We ran r2SCAN+D3(BJ) on Tl substituting for Si in InSiTe3 in P-31m (25% Tl) and found that its unit-cell parameter a is 7.130 Å, its cell parameter along the c axis is 7.267 Å, its mean distance between the dopant and its 4 nearest neighbours is 2.771 Å and its per-atom volume change ΔV/V$_0$ is 2.333 %. We ran r²SCAN on a Na$_{Hg}$ center in cinnabar HgTe (substitution level 1/12) and found that its unit-cell parameter a is 4.638 Å, its mean distance between the dopant and its 2 nearest neighbours is 3.007 Å and its per-atom volume change ΔV/V$_0$ is -1.827 %. When Al$_4$AsIn$_4$P$_7$ in No. 3 is calculated with r²SCAN, the unit-cell parameter a is 5.705 Å, the cell parameter along the b axis is 5.718 Å and the cell parameter along the c axis is 11.39 Å. We ran r²SCAN on CuMg$_7$O$_8$ in No. 123 and found that its unit-cell parameter a is 4.194 Å and its cell parameter along the c axis is 8.440 Å. We ran r²SCAN on a S$_{N}$ center (site 1 of 4) in CHf$_4$N$_4$Zr in No. 107 (substitution level 1/20) and found that its unit-cell parameter a is 3.241 Å, its cell parameter along the c axis is 23.01 Å, its mean distance between the dopant and its 6 nearest neighbours is 2.457 Å and its per-atom volume change ΔV/V$_0$ is 1.913 %. When Pb substituting for Li in Li2VF6 in P42/mnm (1 in 8) is calculated with r²SCAN, the unit-cell parameter a is 4.741 Å, the cell parameter along the c axis is 9.332 Å, the mean distance between the dopant and its 6 nearest neighbours is 2.423 Å and the per-atom volume change ΔV/V$_0$ is 11.81 %. We ran r²SCAN on OsV in No. 221 and found that its unit-cell parameter a is 3.002 Å. We ran r²SCAN on As$_3$S$_4$Sc$_8$Se in No. 166 and found that its unit-cell parameter a is 7.563 Å and its cell parameter along the c axis is 18.49 Å.